DFT results

According to r2SCAN, IrK₂Cl₂Br₄(110) surface in C2/m, monoclinic (11.5 Å film) has a work function Φ of 6.08 eV.
At the r2SCAN+D4 level, gamma-TeO₂(100) surface in P2₁2₁2₁, orthorhombic (6.4 Å film) shows a CBM depth below vacuum of 3.70 eV.
According to r2SCAN+rVV10, vanadium replacing Cr in FeCrY₂ in R3m, rhombohedral (1 in 7) has a substitution energy E_sub of -0.23 eV.
At the HSE06 level, SrSeO₃(001) surface in P2₁/m, monoclinic (12.5 Å film) shows a mean distance to the closest neighbouring atom of 1.879 Å, a film thickness (nucleus to nucleus) of 10.87 Å and a shortest interatomic distance of 1.676 Å.
According to PBEsol, a neutral Yᵢ center in Al₂Cu₃Y in P6/mmm, hexagonal (54-atom cell) has a density of electronic states g(E) within roughly 0.4 eV on either side of the Fermi level of 0.473 states/eV per atom.
At the r2SCAN level, the (100) surface of LaAgOSe in P4/nmm (4.1 Å film) shows an E_surf of 0.75 J/m2.
According to PBEsol, Al₆CoRu₄Fe in Amm2, orthorhombic (remark: not the ground state) has a density of electronic states g(E) within roughly 0.4 eV on either side of the Fermi level of 0.710 states/eV per atom, an electron spin polarization in an energy window around EF of -34.23 %, a largest on-site spin moment of 1.718 Bohr magnetons and a Fe₅CoAl₆–Ru₅CoAl₆ mixing energy (Cmmm endmembers as reference) of -2.916 meV atom⁻¹.
At the PBEsol level, In₂Pd₄Ti₃(10-10) surface in P-3m1, trigonal (3.8 Å film) shows a density of electronic states g(E) within roughly 0.2 eV on either side of the Fermi level of 1.061 states/eV per atom, an electron spin polarization in an energy window around EF of 3.32 % and a largest on-site spin moment of 0.749 Bohr magnetons.
According to LDA, an In_{Zn} center in ordered Cd₀.₅Hg₀.₂₅Zn₀.₂₅Te in P-42m, tetragonal (1 in 4) (remark: doubtful: it includes the strain energy of another functional's geometry) has a substitution energy E_sub of 0.62 eV.
According to PET-OMat-S (machine-learned potential), AlAu₃Pd₄(100) surface in I4/mmm, tetragonal (6.1 Å film) has an E_surf of 1.18 J/m2.
According to mBEEF, Cs substituting for Ba in BaCrS2 in P4/nmm (1 in 8) (remark: doubtful: the moment doesn't fit the electron count, so bands are partly filled on this k-mesh) has a theoretical largest energy gap near the Fermi level of 0.213 eV and a theoretical highest occupied to lowest unoccupied eigenvalue gap of 0.000 eV.
At the r2SCAN level, a neutral Pb vacancy (next to 3 S, 2 Se and 1 Te) in Pb8S5SeTe2 in P2/m (32-atom cell) shows a mean radial displacement of the defect's first coordination shell (positive outward) of 0.061 Å and a maximum displacement of a host atom from its unrelaxed position of 0.336 Å.